otherwise clean InSb(110) surface, reaction AsH3(g) + Cl* → AsH2* + HCl(g) (exchange with a surface group; the molecule's H atom bonds to the surface group's Cl atom, and the rest of the molecule stays on the surface) at a surface In atom, H on an adjacent Sb, 1.80 nm² surface cell by r2SCAN+rVV10 => net Bader charge of the reacting In atom at the saddle point 0.74 e, net Bader charge of the reacting Cl atom at the saddle point -0.55 e, net Bader charge of the reacting As atom at the saddle point 0.22 e, net Bader charge of the reacting H atom at the saddle point 0.18 e
otherwise clean InP(110), reaction Cl* + H* → HCl(g) (recombinative desorption) at two top atoms that face each other across a trough (In-Cl and P-H), 1.47 nm² cell by r2SCAN+rVV10 (remark: the saddle may be that of another motion) => net Bader charge of the reacting In atom at the saddle point 0.93 e, net Bader charge of the reacting P atom at the saddle point -0.84 e, net Bader charge of the reacting H atom at the saddle point 0.32 e, net Bader charge of the reacting Cl atom at the saddle point -0.29 e
α-cristobalite SiO2(101) with a single-silanol density of 4.9 nm⁻², reaction O-InMe2* + N2O → O-InMe(OMe)* + N2 (oxidant's insertion; following O-H* + InMe3 → O-InMe2* + CH4; the grafted In is bonded to one O and one OH of the surface), simulation box cross-sectional area: 1.63 nm2 by r2SCAN+rVV10 (remark: charges from the smooth valence density) => q_Bader(reacting In) at the TS 1.57 e, q_Bader(reacting C) at the TS -0.20 e, q_Bader(reacting N) at the TS -0.02 e, q_Bader(reacting O) at the TS -0.56 e
otherwise clean InN(10-10), reaction GaCl2* → GaCl* + Cl* (decomposition of an adsorbed fragment; the group's Cl moves to a surface In atom that is three or more bonds from its site, and its Ga atom bonds to a surface N atom that is two bonds from its site) at two bonded surface atoms (In-H and N-GaCl2), 1.61 nm² cell by r2SCAN+rVV10 (remark: the surface rearranged as it relaxed) => net Bader charge of the reacting In atom at the saddle point 1.45 e, net Bader charge of the reacting N atom at the saddle point -1.47 e, net Bader charge of the reacting Ga atom at the saddle point 1.40 e, net Bader charge of the reacting Cl atom at the saddle point -0.65 e